WTi3O8 (tungsten titanium oxide) in #71, +2.4% equibiaxial strain in (001) by OFR2 -> DOS spin polarization near EF 49.76 %, largest on-site spin moment 0.955 Bohr magnetons
SrMg2Ir4Si4 (strontium magnesium iridium silicide) in #121, -3% strain along [100], no Poisson relaxation by mTASK -> DOS near EF (about ±0.4 eV) 0.336 states/eV per atom
Mg3Hg2Se5 in I-4m2 by HSE06 -> computed bandgap 1.44 eV
LaNi intermetallic in #194 by LDA -> ΔEf -0.26 eV atom⁻¹ [lab value: LaNi (CrB type, Cmcm): formation enthalpy = -49.6 kJ/mol]
V4TaC5 in I4/m by MS0 -> DOS near EF (about ±0.2 eV) 0.525 states/eV per atom
Pb2TiRuO6 (lead titanium ruthenium oxide) in #123 by PBEsol -> net magnetic moment μ 0.02 μB per atom
As2S2Se in R-3m by HSE06+D3(BJ) -> computed Eg (direct) 1.230 eV
gamma-magnesium hydride, uniaxial strain ε = -0.8% along [010] by HSE06 -> computed bandgap 4.70 eV
WRh3 intermetallic in #194 by r²SCAN -> optical reflectance for 589 nm light 63.51 %, k at 589 nm 4.203, refractive index at a wavelength of 193 nm 0.988
RbCuSe (rubidium copper selenide) in #194 by LDA -> ΔEf -0.68 eV atom⁻¹
PbCdS2 in P3m1, on the lattice of PbCdSe2 by PBEsol (remark: doubtful: a control may not isolate what it is meant to, or may not be quite as described) -> computed Eg (direct) 1.527 eV
CuPt-ordered Ga2PAs in R3m, at 0.5 GPa by LDA (remark: without LO-TO splitting) -> highest optical phonon frequency at Γ 364 cm^-1
V2Pt3Zn intermetallic in #123 by PET-OMat-S (machine-learned potential) -> V/N 14.4 Å³ per atom
C4H10Cl2N10Zn in #15 by r2SCAN+D3(BJ) -> computed bandgap 4.69 eV
LaNiCuSi2 (lanthanum nickel copper silicide) in #129 by SevenNet-0 (machine-learned potential) -> V/N 16.6 Å³ per atom
Ga5Al2Sb7 (gallium aluminum antimonide) in #119, +2.4% strain along [001], no Poisson relaxation by HSE06 -> computed Eg (direct) 0.898 eV, E(ε) − E(0) 4.291 meV per atom, axial stress under uniaxial loading (tensile positive) 2.048 GPa
L10 titanium aluminide, uniaxial strain ε = +1.5% along [110] by EAM (force field) -> E(ε) − E(0) 0.387 meV per atom, axial stress under uniaxial loading (tensile positive) 0.468 GPa
lutetium tantalate in #36 by PBEsol -> computed bandgap 3.47 eV
Al4Co5 in I4/mmm by MACE-MPA-0 (machine-learned potential) (remark: without LO-TO splitting) -> highest optical phonon frequency at Γ 399 cm^-1
MnCuS2 (manganese copper sulfide) in #166 by PET-OMat-S (machine-learned potential) -> bulk modulus B0 70 GPa
MnHg3Se4 in P-43m, +0.5% biaxial strain in the (111) plane by r2SCAN+rVV10 -> net magnetic moment μ 0.62 μB per atom
C20H10N2 in P-1, at 3 GPa by TASK -> electron effective mass m* 2.26 m0
L12 titanium trialuminide, -3% strain along [110], no Poisson relaxation by PET-MAD-S 1.6 (machine-learned potential) (remark: without LO-TO splitting) -> highest optical phonon frequency at Γ 396 cm^-1
Rb2Au6SnSi (rubidium gold tin silicide) in #160 by r²SCAN (remark: doubtful: two programs disagree under PBEsol) -> refractive index at a wavelength of 193 nm 1.190